{"formula": "lone W adatom on the Ti-alloyed Ta(110) surface, with Ti in 25% of top-layer sites", "xc": "transition-state theory on r2SCAN+rVV10 with PBEsol's prefactor", "remark": "not checked against measurements; the slab's magnetism may be an artefact; the added element's arrangement is assumed", "hop frequency per pathway in the easiest direction at 25 °C [s⁻¹]": 0.0051, "hop frequency per pathway in the easiest direction at 100 °C [s⁻¹]": 4.3, "hop frequency per pathway in the easiest direction at 250 °C [s⁻¹]": 9400, "hop frequency per pathway in the easiest direction at 400 °C [s⁻¹]": 670000}
{"formula": "gas-phase abstraction from SiCl(CH3)3 by NH2 to form SiCl(CH2)(CH3)2 and NH3", "xc": "PBE0-D3(BJ)//ωB97X-D3(BJ)", "reaction enthalpy ΔHr (298 K) [kJ mol⁻¹]": -21.4}
{"formula": "amorphous oxide of Ga and Zn in the atomic ratio 2:1", "case": "Ga atom (with a share of the trapped electrons; neighbours O at 1.85, 1.88 and 1.90 Å; nearest metal Zn at 2.49 Å; 4.39 Å from the defect) at interstitial H (charge -1; as a hydroxyl; nearest metals Ga at 2.3 Å, Zn at 2.4 Å, Ga at 2.5 Å, Ga at 2.5 Å and Zn at 2.7 Å)", "xc": "LAK on r2SCAN geometries", "remark": "such values missed their lab check; a learned potential made the glass; metals trap two of the electrons; includes a lasting rearrangement of the glass", "nuclear quadrupole coupling constant C_Q of ⁷¹Ga [MHz]": -12.9, "EFG asymmetry parameter η": 0.74}
{"formula": "6-atom Bi cluster supported on H-covered Ru(0001) (one full layer of H, all in fcc hollows)", "case": "most stable isomer not lying flat on the surface", "xc": "r2SCAN+rVV10", "d_min(Bi-Bi) in the cluster [angstrom]": 3.00, "nearest-neighbour distance to surface H [angstrom]": 2.40, "total Bader charge of the cluster [e]": 1.28, "Hirshfeld-partitioned net spin moment on the supported cluster [Bohr magnetons]": 0.0, "adhesion energy relative to the free cluster frozen in its supported geometry (positive = bound) [eV]": 5.50}
{"formula": "Sb2Te3", "case": "struck Sb lattice atom, tetradymite, 6 × Te coordination, 140-atom box at 0 K, r2SCAN+rVV10 equilibrium lattice, recoil about 3° off [000-1] and 49° off a bond, impact parameter 2.3 Å to the Sb atom 4.0 Å downstream, one 5.76 eV trajectory", "xc": "r2SCAN molecular dynamics", "time to peak potential energy [fs]": 316.6, "recoil atom displacement at peak potential energy [angstrom]": 2.67, "d_min(Sb–Sb) reached in the cell [angstrom]": 3.03, "shortest Sb-Te interatomic distance in the supercell during the trajectory [angstrom]": 2.56, "d_min(Te–Te) reached in the cell [angstrom]": 3.26}
{"formula": "gas-phase dissociative ionization e⁻ + PdCp(allyl) → Pd(allyl) + Cp⁺ + 2 e⁻", "xc": "CCSD(T)//ωB97X-D3(BJ)", "remark": "not checked against measurements", "0 K thermochemical threshold energy [eV]": 11.92}
{"formula": "β-Si3N4(0001) (NH2: 6.0/nm², NH: 6.0/nm²)", "case": "reaction Si-N-H* + WF6 → Si-N-WF5* + HF (next cycle's ligand exchange; following N-H* + SiCl4 → N-SiCl3* + HCl and then N-SiCl3* + NH3 → N-SiCl2(NH2)* + HCl and then N-SiCl2(NH2)* + NH3 → N-SiCl(NH2)2* + HCl and then N-SiCl(NH2)2* + NH3 → N-Si(NH2)3* + HCl; the grafted Si is bonded to one NH of the surface), 1.50 nm² supercell", "xc": "r2SCAN+rVV10", "remark": "charges from the smooth valence density", "Bader partial charge q of the H reaction center in the transition state [e]": 0.62, "Bader partial charge q of the W reaction center in the transition state [e]": 3.24, "Bader partial charge q of the F reaction center in the transition state [e]": -0.75}
{"formula": "a free-standing (111) film of 6 cation layers cut from polar orthorhombic (Pca21) HfO2", "case": "polar axis c, 1×2 cell, with 2 × (OH⁻ added on the positive face and H⁺ added on the negative face), doped with 2 Al for Hf and 1 O vacancy per 90 Å² cell, dopants in the outermost cation layer at the polarization's positive face", "xc": "r2SCAN+rVV10", "remark": "not checked against measurements; includes a lasting rearrangement of the host", "mean change on doping in the bond vectors of cation layer 1, counted from the polarization's positive face [angstrom]": 0.56, "mean change on doping in the bond vectors of cation layer 2, counted from the polarization's positive face [angstrom]": 0.18, "mean change on doping in the bond vectors of cation layer 3, counted from the polarization's positive face [angstrom]": 0.05, "mean change on doping in the bond vectors of cation layer 4, counted from the polarization's positive face [angstrom]": 0.01, "mean change on doping in the bond vectors of cation layer 5, counted from the polarization's positive face [angstrom]": 0.00, "mean change on doping in the bond vectors of cation layer 6, counted from the polarization's positive face [angstrom]": 0.00}
{"formula": "clean AlAs(001)-c(4×4)β surface", "case": "reaction AsH3(g) → AsH2* + H* (dissociative adsorption) at the two atoms of one dimer (bare As and bare As), central dimer of the block, 1.28 nm² supercell", "xc": "transition-state theory on r2SCAN+rVV10", "remark": "this method missed its lab check on barriers", "log10 of the reaction rate per free site (s⁻¹) from the gas phase at 1 Torr and 400 °C": -7.0, "log10 of the reaction rate per free site (s⁻¹) from the gas phase at 1 Torr and 550 °C": -5.0, "log10 of the reaction rate per free site (s⁻¹) from the gas phase at 1 Torr and 700 °C": -3.6, "log10 of the first-order rate constant in s⁻¹ for barrier crossing from the adsorbed state at 400 °C": 0.5, "log10 of the first-order rate constant in s⁻¹ for barrier crossing from the adsorbed state at 550 °C": 2.7}
{"formula": "MoI4 adsorbed on Mo(110) precovered with 23.2 B per nm²", "case": "1.12 nm² cell", "xc": "r2SCAN+rVV10//rev-vdW-DF2", "remark": "the same calculation in rev-vdW-DF2 missed its lab check on clean surfaces", "ΔE_ads (negative for stable adsorption) [eV]": -3.98}
{"formula": "an extra Ir atom in amorphous GeS2", "case": "mean over cells' lowest sites", "xc": "HSE06 on r2SCAN geometries", "remark": "not checked against measurements; a learned potential made the glass; the guest binds to a flaw of the glass in some cells; a charge between them is left out, as it didn't stay on the guest; inside a band", "transition level ε(3+/1+) measured from the VBM [eV]": -0.21}
{"formula": "CO adsorbed on TiN(111), with a full layer of F in the places of the next N", "case": "coverage 1.08 per nm², intact", "xc": "RPBE", "remark": "an idealized termination; a bond of the surface opens", "closest bonding distance of adsorbate C to surface Ti [angstrom]": 1.89}
{"formula": "Ga2O3 (amorphous)", "case": "Ga atom (bonded to 4 O; 3.70 Å from the defect) at an O vacancy holding one H (charge +1; as H on metal; the missing O was bonded to 3 Ga; nearest metals Ga at 1.9 Å, Ga at 2.0 Å, Ga at 2.4 Å, Ga at 2.8 Å and Ga at 3.6 Å)", "xc": "HSE06 on r2SCAN geometries", "remark": "such values missed their lab check; a learned potential made the glass", "nuclear quadrupole coupling constant C_Q of ⁷¹Ga [MHz]": -16.9}
{"formula": "hydroxylated monoclinic ZrO2(-111), with 4.5 bridging OH per nm²", "case": "surface O atom (bonded to Zr, and to Ti of the adsorbate; 0.8 Å above the adsorbate-free surface's top heavy atom) beside the adsorbed product of the step O-H* + TiCl4 → O-TiCl3* + HCl, coverage 0.75 per nm²", "xc": "r2SCAN+rVV10", "remark": "the product may have lower forms", "oxygen–zirconium bond length [angstrom]": 2.12, "substrate–adsorbate bond distance d(O–Ti) [angstrom]": 1.70}
{"formula": "diamond(100)-(2×1), with one H on each dimer atom, after replacing 11.9 H per nm² by Br", "case": "1.01 nm² cell", "xc": "rev-vdW-DF2//r2SCAN+rVV10", "remark": "a rebuilt layer, which a real surface needn't reach; r2SCAN+rVV10 missed its lab check on level shifts", "ΔV_vac relative to the unmodified surface, referenced to the bulk-like potential in the slab interior [eV]": 1.94}
{"formula": "C on Ga's site with added H near the interface of Al2O3 on GaN(0001)", "case": "1.3 Å into the GaN from interface 1, the Ga face, (0001), of GaN against Al2O3", "xc": "HSE06", "remark": "one site in one model; the passivant doesn't stay bonded at the defect; its depth differs with its charge; not checked against measurements", "passivation energy referenced to molecular H2 (negative = exothermic, EF at mid-gap of GaN) [eV]": -1.04}
{"formula": "bare anatase-phase TiO2 (101) substrate", "case": "surface Ti atom (bonded to 5 O, and to O of the adsorbate; 0.7 Å below the adsorbate-free surface's top heavy atom) beside intact adsorbed H2O, adsorbate coverage of 0.86 per nm²", "xc": "HSE06 ΔSCF on r2SCAN+rVV10 geometries", "remark": "its calibration, in a metal, may not carry over; less sure for a transition metal in a compound", "Ti 2p3/2 BE (vs. E_vac of the adsorbate-free surface, one-point calibration to experiment) [eV]": 463.74}
{"formula": "gas-phase abstraction from W(CH3)6 by OH to form W(CH2)(CH3)5 and H2O", "xc": "PBE0-D3(BJ)//ωB97X-D3(BJ)", "remark": "the same calculation in ωB97M-V missed its lab check on activation energies", "ΔH‡ (298 K, doublet path, vs. separated reactants) [kJ mol⁻¹]": -20.2}
{"formula": "second transition state in the aqueous cleavage of the Si-H bond of Si(OH)3-H by acid hydrolysis with H3O⁺", "case": "3 further explicit waters, etchant at 1 mol/L, associative path; at this point: H transfer", "xc": "ωB97M-V/SMD//B3LYP-D4", "remark": "a structure keeps a stray imaginary mode", "bond order (Wiberg) of the Si–H linkage to the departing fragment": 0.83, "IAO-derived charge of the silicon center [e]": 1.65, "leaving-hydrogen IAO charge [e]": -0.23}
{"formula": "Cu(Me-amd) adsorbed on Al-terminated θ-CuAl2(001) precovered with 16.4 H per nm²", "case": "1.46 nm² cell, Me-amd: N,N'-dimethylacetamidinate", "xc": "rev-vdW-DF2", "remark": "this method missed its lab check on clean surfaces; the surface itself rearranges; the layer rearranges into a higher form than its reference, and a lower one may exist; an adsorbed state may be short-lived; it may split as it lands; the search may have missed a lower arrangement of the layer; may include a further rebuilding of the surface", "ΔE_ads (negative for stable adsorption) [eV]": -4.45, "change in adsorption energy relative to the clean surface (positive = weaker binding) [eV]": -0.03}
{"formula": "H–Ge(100)(2×1) with one Ge–H bond per dimer atom", "case": "N atom (in C6H18N3Zr; bonded to 2 C and Zr; one of 3 alike) of the adsorbed product of the step Ge-H* + Zr(NMe2)4 → Ge-Zr(NMe2)3* + HNMe2, adsorbate coverage of 0.78 per nm²", "xc": "r2SCAN ΔSCF on r2SCAN+rVV10 geometries", "remark": "its lab check passed, but had no case like this; the product may have lower forms", "N 1s BE (vs. E_vac of the adsorbate-free surface, one-point calibration to experiment) [eV]": 402.90}
{"formula": "Ga3AlP4", "sg": "P-43m", "case": "Ba on Al's site, an ordered alloy", "xc": "r2SCAN", "Bader charge of the Ba atom in charge state 0 [e]": 1.29, "Bader charge of the Ba atom in charge state -1 [e]": 1.29}
{"formula": "amorphous InGaZnO_x (In/Ga/Zn molar ratio 1/4/1)", "case": "Zn atom (bonded to 5 O; 2.60 Å from the defect) at an O vacancy holding one H (charge +1; as H on metal; the missing O was bonded to 3 Ga and 1 Zn; nearest metals Ga at 1.8 Å, Ga at 2.0 Å, Ga at 2.4 Å, Zn at 2.6 Å and Ga at 3.6 Å)", "xc": "LAK on r2SCAN geometries", "remark": "such values missed their lab check; a learned potential made the glass", "C_Q(⁶⁷Zn) [MHz]": -30.7}
{"formula": "Be-doped GaAlAs2 (P-4m2, 3.12% of Ga sites substituted, 3.4×10²⁰ cm⁻³)", "case": "ordered-alloy model without spin-orbit coupling, periodic arrangement of neutral dopant atoms, undoped bulk r2SCAN cell dimensions", "xc": "TASK on r2SCAN geometries", "remark": "not checked against measurements", "distance of the Fermi level below the top of the valence band when as many holes are added to the undoped host's rigid bands [eV]": 0.126, "DOS at the Fermi level in the rigid-band approximation (undoped host, same hole density) [per eV per cm³]": 4.5e+21}
{"formula": "O vacancy with added H near the Al2O3/In0.5Ga0.5As(110) interface", "case": "in amorphous Al2O3 on top of In0.5Ga0.5As(110), 0.3 Å away from their boundary, interface 1", "xc": "r2SCAN", "remark": "one site in one model; includes a wider rearrangement of the stack; the passivant doesn't stay bonded at the defect; its depth differs with its charge; not checked against measurements", "H BE w.r.t. isolated atom (Fermi level at In0.5Ga0.5As VB maximum, positive = bound) [eV]": 2.70, "binding energy with respect to free atomic hydrogen for a mid-gap Fermi level in In0.5Ga0.5As (positive means favourable) [eV]": 2.60, "E_bind(H) (isolated-atom reference, exothermic positive, EF = E_CBM of In0.5Ga0.5As) [eV]": 2.51}
{"formula": "(10-14) MgCl2 surface", "case": "ligand transfer Cl* + Hacnac → acnac* + HCl (acnac = 4-iminopent-2-en-2-olate), which hands acnac to a top Mg atom (originally bonded to 5 Cl), 1.56 nm² surface cell", "xc": "transition-state theory on HSE06-D3(BJ)//r2SCAN+rVV10", "remark": "r2SCAN+rVV10 missed its lab check on barriers; the products lie above the transition state", "log10 of the first-order rate constant in s⁻¹ for reaction of the adsorbed reactant at 150 °C": -6.1, "log10 of the first-order rate constant in s⁻¹ for reaction of the adsorbed reactant at 250 °C": -2.4, "log10 of the first-order rate constant in s⁻¹ for reaction of the adsorbed reactant at 350 °C": 0.2}
{"formula": "amorphous SiO2 with 4.1 OH/nm²", "case": "band of the Si-O stretch of OH bonded to Si (mixed with the motion of the slab's own bonds; the lower in wavenumber of 2 such; 2 modes per cell) at the reacting site before the step O-H* + O-HfBr3* → (O)2HfBr2* + HBr (earlier: HfBr4 binds at O-H and loses Br as HBr), cell area 1.5 nm²", "xc": "rev-vdW-DF2", "remark": "not checked against measurements; one small patch, and a learned potential made the glass", "IR intensity per cell from the dynamic dipole normal to the surface [km/mol]": 54}
{"formula": "amorphous InGaZnO_x (In/Ga/Zn molar ratio 3/2/1)", "case": "O atom (bonded to 2 In and 1 Ga; 2.75 Å from the defect) at interstitial H (charge -1; as a hydroxyl; nearest metals In at 2.6 Å, Zn at 2.6 Å, In at 2.7 Å, Ga at 2.8 Å and Ga at 3.0 Å)", "xc": "LAK on r2SCAN geometries", "remark": "such values missed their lab check; a learned potential made the glass; it may ionize in a larger cell; metals trap two of the electrons, and in HSE06 such forms are almost never as stable as charge +1", "¹⁷O quadrupole coupling constant (C_Q) [MHz]": 5.40}
{"formula": "amorphous InGaZnO_x (In/Ga/Zn molar ratio 2/3/1)", "case": "In atom (bonded to 6 O at 2.16 to 2.28 Å), sample 3, generated by quenching, no defect introduced", "xc": "LAK on r2SCAN geometries", "remark": "such values missed their lab check, which had only other elements; a learned potential made the glass; the sign means little, as η is near 1", "¹¹⁵In NMR quadrupolar coupling parameter C_Q [MHz]": 153}
{"formula": "F⁻ attack on a GeH2(SiH3)-OH cluster representing SiGe with Ge–O bond rupture in aqueous medium", "case": "explicit solvation by 3 further H2O, 1 mol dm⁻³ etchant, by an associative mechanism", "xc": "ωB97M-V/C-PCM//B3LYP-D4", "remark": "this method missed its lab check; the change with temperature is unreliable; rough, as its top isn't a saddle", "lg(k/s⁻¹) per bond from Eyring theory at 80 °C and c(etchant) = 1 mol/L": -1.8}
{"formula": "vacuum-separated HfO2 (001) slab containing 6 cation planes and constructed from the non-centrosymmetric orthorhombic structure (space group Pca2_1)", "case": "polar axis c, 1×2 cell, with 2 × (OH⁻ added on the positive face and H⁺ added on the negative face), doped with 1 Y for Hf and 1 interstitial H per 52 Å² cell, dopants in the middle layers", "xc": "r2SCAN on r2SCAN+rVV10 geometries", "remark": "not checked against measurements; includes a rearrangement of a face; sensitive to the arrangement of H; its sign can depend on which middle layer the dopants took", "vacuum-level step change ΔΔE_vac (doped minus undoped, positive minus negative side of the polarisation) [eV]": -1.52}
{"formula": "hydroxylated cubic bixbyite In2O3(111) (3.4 bridging OH/nm²)", "case": "surface O atom (bonded to H and 3 In; 0.9 Å below the adsorbate-free surface's top heavy atom) beside reacted HBr (split into Br (on In) and H (on O)), adsorbate coverage of 0.56 per nm²", "xc": "HSE06 ΔSCF on r2SCAN+rVV10 geometries", "remark": "its lab check passed, but had no case like this; other products may be lower", "O 1s BE (vs. E_vac of the adsorbate-free surface, one-point calibration to experiment) [eV]": 536.23, "EB(O 1s) − EB(substrate O 1s) [eV]": 2.40}